Simulation summary

| Formula | Symmetry | Case | Functional | Largest K–ligand distance in the first coordination shell [Å] | out-of-plane strain ε_⊥ for the (001) orientation [%] |
|---|---|---|---|---|---|
| KLiZn3O4 | Cm | +0.5% biaxial strain in the (001) plane | r2SCAN meta-GGA | 2.994 | -0.627 |